DFT results

* decomposition of surface-bound CH3C(O)2CHC(O)O to surface-bound CH3C(O)2CC(O)O and hydrogen adatom on Rh(100): rev-vdW-DF2 C–H distance in the transition state, breaking bond 1.56 Å, rigid-slab imaginary frequency at the first-order saddle point, given as a positive number 791 cm⁻¹, Bader charge on the adsorbate in the transition state (net) -1.53 e, ΔZPE‡ (forward) -0.16 eV
* reaction iPr-amd* → CH3CH(CH3)NC(CH3)NC(CH3)CH3* + H* on Al/Cu-terminated θ-CuAl2(101), iPr-amd: N,N'-diisopropylacetamidinate: rev-vdW-DF2 (remark: the barrier may be too low, as DFT didn't follow the whole path) C–H distance in the transition state, breaking bond 2.22 Å, rigid-slab imaginary frequency at the first-order saddle point, given as a positive number 91 cm⁻¹, Bader charge on the adsorbate in the transition state (net) -1.36 e, ΔZPE‡ (forward) -0.21 eV
* Ir(acac)(CO)2* → Ir(CH3C(O)CC(CH3)O)(CO)2* + H* on Ir(211) with a CO precoverage of 7.7 per nm², 1.82 nm² cell, acac: acetylacetonate: rev-vdW-DF2 (remark: the barrier may be far too high, as the path may not begin at the reactant's lowest pose) C–H distance in the transition state, breaking bond 1.59 Å, rigid-slab imaginary frequency at the first-order saddle point, given as a positive number 727 cm⁻¹, Bader charge on the adsorbate in the transition state (net) -0.17 e, ΔZPE‡ (forward) -0.17 eV
* dissociation of adsorbed CH2CHCCH into adsorbed CHCHCCH and H on Mo/Si-terminated tetragonal MoSi2(110): rev-vdW-DF2 C–H distance in the transition state, breaking bond 1.68 Å, rigid-slab imaginary frequency at the first-order saddle point, given as a positive number 812 cm⁻¹, Bader charge on the adsorbate in the transition state (net) -2.38 e, ΔZPE‡ (forward) -0.19 eV
* reaction Ti(CH3)2Cp2* → Ti(cyclo[CCHCHCHCH])(CH3)2(Cp)* + H* on Si/Ti-terminated C54-TiSi2(131) (axes a < b < c): rev-vdW-DF2 C–H distance in the transition state, breaking bond 1.62 Å, rigid-slab imaginary frequency at the first-order saddle point, given as a positive number 835 cm⁻¹, Bader charge on the adsorbate in the transition state (net) -0.66 e, ΔZPE‡ (forward) -0.18 eV
* the reaction CH3CCH* → CH3CC* + H* on Al-terminated D023-ZrAl3(110): rev-vdW-DF2 C–H distance in the transition state, breaking bond 1.58 Å, rigid-slab imaginary frequency at the first-order saddle point, given as a positive number 957 cm⁻¹, Bader charge on the adsorbate in the transition state (net) -2.00 e, ΔZPE‡ (forward) -0.17 eV
* splitting of chemisorbed CH3CH into adsorbed CH2CH and a hydrogen adatom on Al-terminated NiAl(100): rev-vdW-DF2 C–H distance in the transition state, breaking bond 1.79 Å, rigid-slab imaginary frequency at the first-order saddle point, given as a positive number 626 cm⁻¹, Bader charge on the adsorbate in the transition state (net) -1.58 e, ΔZPE‡ (forward) -0.16 eV
* decomposition of surface-bound CHCHCHCHCHCH to surface-bound CHCHCHCHCCH and hydrogen adatom on W(110): rev-vdW-DF2 C–H distance in the transition state, breaking bond 1.41 Å, rigid-slab imaginary frequency at the first-order saddle point, given as a positive number 613 cm⁻¹, Bader charge on the adsorbate in the transition state (net) -2.27 e, ΔZPE‡ (forward) -0.09 eV